Simulation summary

compound; symmetry; system; functional; remark; result
reduced-density amorphous InGaZnO4 (ρ = 5.53 g cm⁻³); -; "O atom (bonded to 3 In; to 3 In and 1 Zn without the defect; 2.47 Å from the defect) at an O vacancy with one H 2.5 Å away (charge -1; as H on metal; the missing O was bonded to 4 In; the metals nearest to the vacant site are In at 1.9 Å, In at 2.0 Å, In at 2.5 Å, In at 2.7 Å and Ga at 3.6 Å)"; DFT (r2SCAN); "such values missed their lab check; a learned potential made the glass; metals trap two of the electrons, and in HSE06 such forms are almost never as stable as charge +1; includes a lasting rearrangement of the glass"; "quadrupole coupling C_Q of ¹⁷O -4.39 MHz; field-gradient asymmetry η 0.39"
bilayer of GaSe-type GaInS2 (S-Ga-In-S from the bottom) on GaSe in AbbA CaaC stacking; -; sites lettered from the bottom, anions in capitals, strained to a common lattice; DFT (LDA); not checked against measurements; "valence band maximum relative to the vacuum above -6.163 eV; conduction band minimum relative to the vacuum above -4.740 eV"
amorphous In-Ga-Zn oxide (In:Ga:Zn = 1:2:1); -; "O atom (bonded to 2 Ga and 2 Zn; 3.15 Å from the defect) at an O vacancy holding one H (charge -1; as H on metal; the missing O was bonded to 1 In, 1 Ga and 1 Zn; nearest metals Ga at 1.6 Å, Zn at 1.7 Å, In at 2.5 Å, Zn at 3.2 Å and Ga at 3.2 Å)"; DFT (r2SCAN); "such values missed their lab check; a learned potential made the glass; metals trap two of the electrons, and in HSE06 such forms are almost never as stable as charge +1"; "quadrupole coupling C_Q of ¹⁷O 2.92 MHz; field-gradient asymmetry η 0.62"
bare CoSi2(111), ending in a Si-Co-Si trilayer; -; "Br atom (bonded to Si and Co of the surface; one of 2 alike) of reacted SiBr4 (split into Br2Si (on Co and Si) and 2 × Br (on Co and Si)), coverage 0.91 per nm²"; RPBE ΔSCF on r2SCAN+rVV10 geometries; "not checked against measurements; other products may be lower"; core-level Br 3d5/2 binding-energy shift (relative to Br bonded to Si in gaseous SiBr4, after adding the adsorbate-free surface's work function) -2.39 eV
alpha-quartz O2Si; P3221; tin replacing silicon complexed with an oxygen vacancy (Sn_Si–V_O), in its lowest form at each charge; DFT (r2SCAN); not checked against measurements; "relaxation volume (charge 0) 3.4 Å³; slope of the formation energy with tensile biaxial strain in the (001) plane (charge 0) -8 meV/%; slope of the formation energy with tensile strain under uniaxial stress along [100] (charge 0, minimum over orientations) -11 meV/%; slope of the formation energy with tensile strain under uniaxial stress along [100] (charge 0, maximum over orientations) 0 meV/%"
the reaction Ni(cyclo[C(CHCH3)CHCHCHCH])* → Ni* + cyclo[C(CHCH3)CHCHCHCH]* on Ni/Si-terminated NiSi(010) (axes b < a < c); -; -; r2SCAN+rVV10//rev-vdW-DF2; "the same calculation in rev-vdW-DF2 missed its lab check; a bond is so stretched that an adsorbate may be little more than its pieces; the barrier may be far too high, as the path may not begin at the reactant's lowest pose; the path may not begin at the reactant's pose"; activation barrier from the adsorbed reactant 1.06 eV
α-AlF3(01-12) plus one AlF3 unit; -; reaction Al(dmae)* + F* + Hdmae(g) → Al(dmae)2* + HF(g) (dmae = 2-dimethylaminoethoxide) at the added Al atom (originally bonded to 5 F), 1.92 nm² cell; RPBE//r2SCAN+rVV10; not checked against measurements; reaction energy of the ligand's uptake 1.32 eV
pristine copper (111) substrate; -; Al atom (bonded to 4 Cl) of intact adsorbed Al2Cl6, coverage 1.14 per nm²; r2SCAN ΔSCF on r2SCAN+rVV10 geometries; "not checked against measurements; partly dissociated, with a bond stretched by over 18%; at best metastable, as a reacted form is lower"; "core-level Al 2p3/2 binding-energy shift (relative to Al bonded to 4 Cl in gaseous Al2Cl6, after adding the adsorbate-free surface's work function) -2.36 eV; initial-state part of the Al 2p3/2 shift (relative to Al bonded to 4 Cl in gaseous Al2Cl6, after adding the adsorbate-free surface's work function) -0.48 eV; final-state (screening) part of the Al 2p3/2 shift (relative to Al bonded to 4 Cl in gaseous Al2Cl6, after adding the adsorbate-free surface's work function) -1.88 eV"
anatase TiO2 with 1 La for Ti and 1 P for Ti in 16 formula units; -; lowest arrangement found, stress-free, space group P1; r2SCAN+rVV10; not checked against measurements; "share of O in the valence band edge 0.96; share of Ti in the conduction band edge 0.96"
the gas-phase dissociative ionization e⁻ + MnCp(CO)(NH3) → Mn(CO)(NH3) + Cp⁺ + 2 e⁻; -; -; PBE0-D3(BJ)//ωB97X-D3(BJ); "not checked against measurements; a ground state's spin is unsure"; thermochemical threshold energy at 0 K 11.53 eV
GaN (space group P63mc) doped with 1.2×10²¹ cm⁻³ Hf (2.78% of the Ga sublattice); -; periodic array of neutral dopants, at the undoped r2SCAN lattice, no spin-orbit coupling; LAK on r2SCAN geometries; the same calculation in HSE06 missed its lab check; calculated change in the band gap on doping (between the host-like band edges) 0.050 eV
ruthenium at the Σ9 (114)[1-10] symmetric tilt grain boundary in fcc rhodium; -; most stable site, one solute atom per 1.23 nm²; DFT (r2SCAN); -; "shortest Ru-Rh distance from the solute 2.54 Å; Bader charge of the Ru solute 0.24 e; Voronoi volume of the Ru solute 13.9 Å³"
aqueous Sc-O scission with H2O2 as the etching species (no O-O cleavage, ScF2(H2O)-OSc(OH)2(H2O) cluster for Sc2O3); -; 3 further explicit waters, etchant at 1 mol/L, a path on which the metal first binds the new group; PBE0-D3(BJ)/SMD//B3LYP-D4; "this method missed its lab check; includes the metal's uptake of water; the metal may hold too few waters; forms with a further bridge, which can be much lower, were left out"; "Gibbs energy of the reactant complex relative to the separated reactants (25 °C) -61.5 kJ/mol; Gibbs energy of the first transition state relative to the separated reactants (Sc-O forms, 25 °C) -34.4 kJ/mol; Gibbs energy of the first intermediate relative to the separated reactants (with the bond whole and a new group other than water on the metal, 25 °C) -63.0 kJ/mol; Gibbs energy of the second intermediate relative to the separated reactants (with the bond whole and a new group other than water on the metal, 25 °C) -74.8 kJ/mol; Gibbs energy of the third intermediate relative to the separated reactants (with the bond whole and a new group other than water on the metal, 25 °C) -73.9 kJ/mol; Gibbs energy of the fourth transition state relative to the separated reactants (Sc-O breaks, 25 °C) -38.3 kJ/mol"
an extra Sn atom in hydrogenated amorphous silicon, with 10% H; -; charge 0, mean over cells' lowest sites; DFT (r2SCAN); a learned potential made the glass; net spin moment 0.0 μB
amorphous In-Ga-Zn-O (In:Ga:Zn = 1:3:6); -; "O atom (bonded to 1 In and 3 Zn; 3.93 Å from the defect) at an O vacancy holding two H (charge 0; as two H on metals; the missing O was bonded to 2 Ga and 1 Zn; nearest metals Ga at 1.8 Å, Ga at 1.9 Å, Zn at 2.5 Å, Ga at 2.6 Å and Zn at 3.2 Å)"; DFT (r2SCAN); "not checked against measurements; a learned potential made the glass; with the core hole its sign may differ"; "initial-state O 1s binding-energy shift (relative to its element's mean in the defect-free film) -0.31 eV; initial-state O 1s binding-energy shift (relative to the same atom without the defect) -0.02 eV"
CaF2; Fm-3m; vacancy of Ca, net spin 1 μB at charge -1 and 0 μB at charge -2; DFT (r2SCAN); this method missed its lab check; "transition level above valence band (-1/-2) 0.89 eV; transition level below conduction band (-1/-2) 7.14 eV"
gaseous InCl2(dmae); -; name: dichloro(2-dimethylaminoethoxo)indium; G0W0@ωB97X-D3(BJ)//ωB97X-D3(BJ); not checked against measurements; "binding energy of occupied level 8 (counted from the highest, with levels of like energy grouped) 13.3 eV; binding energy of occupied level 9 (counted from the highest, with levels of like energy grouped) 13.7 eV; binding energy of occupied level 10 (counted from the highest, with levels of like energy grouped) 13.9 eV; binding energy of occupied level 11 (counted from the highest, with levels of like energy grouped) 14.5 eV; binding energy of occupied level 12 (counted from the highest, with levels of like energy grouped) 14.8 eV; binding energy of occupied level 13 (counted from the highest, with levels of like energy grouped) 15.2 eV"
reaction MoH2Cp2* → MoH2(Cp)* + (Cp)* on Si-terminated tetragonal MoSi2(112) precovered with 3.6 N(CH3)2 per nm²; -; 1.65 nm² cell; harmonic transition-state theory on rev-vdW-DF2; "this method missed its lab check on clean surfaces' barriers; a lower path may have been missed; DFT didn't follow the whole path; may be too fast, as any rise to the separated fragments isn't counted"; "log10 of the forward rate constant in s⁻¹ (200 °C) -4.4; log10 of the forward rate constant in s⁻¹ (300 °C) -1.3; log10 of the forward rate constant in s⁻¹ (400 °C) 0.9; log10 of the reaction probability per collision from the gas (300 °C, if the layer doesn't block it) -15.5"
amorphous Ga-Zn-O with Ga:Zn = 1:5; -; "Zn atom (bonded to 4 O; 3.30 Å from the defect) (the higher in shift of 2 such) at an O vacancy holding one H (charge -1; as H on metal; the missing O was bonded to 1 Ga and 3 Zn; nearest metals Ga at 1.6 Å, Zn at 1.7 Å, Zn at 2.1 Å, Zn at 2.2 Å and Zn at 3.0 Å)"; DFT (r2SCAN); "not checked against measurements; a learned potential made the glass; it may ionize in a larger cell; metals trap two of the electrons, and in HSE06 such forms are almost never as stable as charge +1; without the cell's charged background, about 0.2 eV higher per unit of positive charge; with the core hole its sign may differ"; "initial-state Zn 1s binding-energy shift (relative to its element's mean in the defect-free film) 0.03 eV; initial-state Zn 1s binding-energy shift (relative to the same atom without the defect) -0.05 eV"
chd* → cyclo[CH2CHCHCHCHCH]* + H* over molybdenum (110) precovered with 10.7 fluorine atoms per nm²; -; 1.12 nm² cell, chd: 1,3-cyclohexadiene; r2SCAN+rVV10//rev-vdW-DF2; "the same calculation in rev-vdW-DF2 missed its lab check on clean surfaces' barriers; the layer has a lower arrangement that the search missed; the layer rearranges into a higher form than its reference, and a lower one may exist"; energy of the transition state less that on the clean surface, both relative to the gas 0.45 eV
B3-type AlN with cation-site occupancies of 8.33% Sr and 8.33% Ge; -; stress-free, one quasi-random Al40Sr4Ge4N48 cell; HSE06 on r2SCAN+rVV10 geometries; this method missed its lab check; calculated band gap (counting any defect levels) 3.32 eV
cubic Y2O3; Ia-3; vacancy of O next to interstitial H, charge +1, C1 symmetry; HSE06 at r2SCAN's lattice; the H fills the vacancy; mean distance from H to 3 Y neighbours (for the defect's H) 2.380 Å
dissociation of adsorbed Al(CH3)Cl into adsorbed AlCl and CH3 on the (101) surface of θ-CuAl2, Al/Cu-terminated; -; -; rev-vdW-DF2; this method puts whole depositions too far uphill; reaction energy (each species adsorbed separately) 0.10 eV
unsupported 6-cation-layer (010) slab cleaved from ferroelectric o-ZrO2 (Pca21); -; polar axis c, with 2 HF taken up on each face per 27 Å² cell; r2SCAN+rVV10; "not checked against measurements; sensitive to the arrangement of H; the k-mesh can miss a band edge"; electron affinity (from the bulk band edge, mean of both faces) 3.53 eV
a-In-Sn-Zn-O (In:Sn:Zn = 4:1:1) containing an H_i defect; -; mean over sites; hybrid DFT (HSE06); "a learned potential made the glass; not checked against measurements; only 5 of 18 sites gave a value; in r2SCAN it would probably ionise first at some sites; a larger cell would probably lower r2SCAN's barrier at most sites"; lowest single-hop barrier (charge -1, from H on metal to a hydroxyl) 0.84 eV
amorphous In-Ga-O with In:Ga = 2:1; -; "In atom (bonded to 5 O; to 6 O without the defect; 2.53 Å from the defect) at an O vacancy (charge +2; the missing O was bonded to 2 In and 1 Ga; nearest metals Ga at 1.9 Å, In at 2.5 Å, In at 2.8 Å, In at 3.2 Å and In at 3.6 Å)"; DFT (r2SCAN); "not checked against measurements; a learned potential made the glass; includes a lasting rearrangement of the glass; without the cell's charged background, about 0.2 eV higher per unit of positive charge; with the core hole its sign may differ"; "initial-state In 1s binding-energy shift (relative to its element's mean in the defect-free film) 0.28 eV; initial-state In 1s binding-energy shift (relative to the same atom without the defect) 0.33 eV"
B2Nb; P6/mmm; vacancy-assisted iridium migration, on Nb's site, paired with a vacancy of Nb; PBEsol on r2SCAN geometries; "not checked against measurements; an upper bound; activation energies built on it missed their lab check"; "migration barrier (within the (001) plane) 4.82 eV; upper bound on the migration barrier (in all three dimensions) 8.03 eV; top of the highest hop in which the guest moves (above the lowest guest-vacancy pair) 1.67 eV"
reaction Ni(CH2CHCH2)(Cp)* → Ni(Cp)* + CH2CHCH2* on Ni-terminated δ-Ni2Si(100) (axes b < a < c) precovered with 2.9 N(CH3)2 per nm²; -; 1.05 nm² cell; optB88-vdW//rev-vdW-DF2; "the same calculation in rev-vdW-DF2 missed its lab check on clean surfaces' barriers; the layer rearranges into a higher form than its reference, and a lower one may exist; an adsorbate's ring lies on the surface, and has nearly left its metal; the surface itself rearranges"; activation barrier from the adsorbed reactant 0.57 eV
AlRu; Pm-3m; Cu_Ru-O_i pair, CsCl type structure, 108-site supercell, 4.71 Å apart, sharing no host neighbours, O beside 2 Al and 3 Ru; PBEsol on rescaled r2SCAN geometries; "not checked against measurements; the interaction reaches far, so further shells and periodic images may matter"; binding energy (positive if they attract) -0.067 eV
polar orthorhombic (Pca21) HfO2 with Y on 6.25% of the cation sites and H on 3.12% of the anion sites; -; stress-free, one quasi-random Hf30Y2O62H2 cell, single domain, axis 1 the long one and 3 along the polarization as counted from fluorite; DFT-PBEsol; not checked against measurements; "elastic constant C44 87 GPa; elastic constant C55 85 GPa; elastic constant C66 123 GPa"
the reaction TaI5* → TaI4* + I* on Si-terminated TaSi2(10-12) precovered with 13.8 H per nm²; -; 1.53 nm² cell; RPBE//rev-vdW-DF2; "the surface itself rearranges; the layer rearranges into a higher form than its reference, and a lower one may exist"; energy of the transition state relative to the gas-phase reactant 1.66 eV
HfZrO4; Pc; F on O's site, on the O site with 1 Hf + 2 Zr neighbours at a mean 2.11 Å, net spin 1 μB at charge 0 and 0 μB at charge -1; hybrid DFT (HSE06); -; "mass-weighted displacement ΔQ between the charge states (0/-1) 4.40 amu^½ Å; largest displacement of an atom between the charge states (0/-1) 0.46 Å"